Simulation summary

Crystal, Space group, Functional, Remark, Result
MgZnAsI, R-3m, LDA, -, harmonic mean of the directional hole effective masses 0.221 m_0
Zr3C, C2/m, r2SCAN, -, lattice parameter a 5.665 Å; lattice parameter b 10.10 Å; c-axis length 3.350 Å; ρ 6.139 g/cm^3; mean distance to the closest neighbouring atom 2.287 Å; mean interatomic distance between zirconium and its 2 nearest neighbouring atoms 2.288 Å
KLu2NbO6, R3, MACE-MPA-0 (machine-learned potential), -, VRH shear modulus G 54.30 GPa; modulus of elasticity (Hill average) 141.3 GPa; C11 216.8 GPa; C12 101.9 GPa; C13 66.37 GPa; C33 176.1 GPa
Al2Se5, C2/m, rVV10, without LO-TO splitting, highest phonon wavenumber at q = 0 (without LO–TO splitting) 426 cm^-1